Calculated properties

## Zn3Ga2Cr12S24 in I-4m2
r2SCAN meta-GGA results
rms displacement of Zn along c at 298 K: 0.089 Å
rms vibrational amplitude of zinc in a direction perpendicular to c at 298 K: 0.088 Å
rms displacement of Ga along c at 298 K: 0.079 Å
rms vibrational amplitude of gallium in a direction perpendicular to c at 298 K: 0.079 Å
rms displacement of Cr along c at 298 K: 0.075 Å
rms vibrational amplitude of chromium in a direction perpendicular to c at 298 K: 0.074 Å

## NiGa2S4 in C2, at 300 K
r2SCAN meta-GGA results
lattice component of thermal conductivity (κ_l): 3.9 W/m·K
isotopically pure lattice thermal conductivity: 4.0 W/m·K
phonon thermal conductivity κ_ph in grains of size 100 nm: 2.6 W/m·K
lattice thermal diffusivity α_L: 2.2 mm²/s
constant-volume heat capacity: 1.80 MJ/(m³ K)
mode-heat-capacity-weighted average anharmonic linewidth as a percentage of frequency: 1.4

## Sb2TeS2 in R-3m
r2SCAN+rVV10 results
remark: has imaginary modes; without LO-TO splitting
highest phonon wavenumber at q = 0 (without LO–TO splitting): 262 cm^-1

## MgGeP2 in P-4m2
r2SCAN meta-GGA results
elastic constant C11: 136 GPa
elastic constant C12: 19.9 GPa
elastic constant C13: 51.7 GPa
elastic constant C33: 129 GPa
elastic constant C44: 39.5 GPa
elastic constant C66: 15.1 GPa

## ZnMn4O8 in R-3m
r2SCAN+U results
square root of the per-axis mean-square displacement (MSD) of Zn at 298 K: 0.095 Å
square root of the per-axis mean-square displacement (MSD) of Mn at 298 K: 0.075 Å
square root of the per-axis mean-square displacement (MSD) of O at 298 K: 0.076 Å

## BaTaS3 in P63/mmc, electrons as charge carriers
r2SCAN + spin-orbit coupling results
remark: The undoped crystal's own electrons and holes change the coefficient by 10 μV/K or more up to 10²¹ per cm³ at 300 K, up to 10²¹ at 600 K and up to 10²¹ at 900 K, and the second set's often at heavier doping and lower temperature too. Those values, of which some even have their sign reversed, hang on the overlap, and on giving electrons and holes the same relaxation time. r2SCAN can close a real gap
Seebeck coefficient S at T = 900 K and doping concentration 1e+18 cm⁻³: 4 μV/K
Seebeck coefficient S at T = 900 K and doping concentration 1e+19 cm⁻³: 4 μV/K
Seebeck coefficient S at T = 900 K and doping concentration 1e+20 cm⁻³: 5 μV/K
Seebeck coefficient S at T = 900 K and doping concentration 1e+21 cm⁻³: 11 μV/K

## NaIO2F2 in Cmcm, p-type transport
r2SCAN + spin-orbit coupling results
maximum power factor divided by relaxation time at 300 K: 43 ×10¹⁰ W/(m K² s)
maximum power factor divided by relaxation time at 600 K: 50 ×10¹⁰ W/(m K² s)
maximum power factor divided by relaxation time at 900 K: 51 ×10¹⁰ W/(m K² s)

## LaAgMgTe3 in P21/m
r2SCAN and r2SCAN+rVV10 results
maximum polar LO phonon wavenumber: 228 cm^-1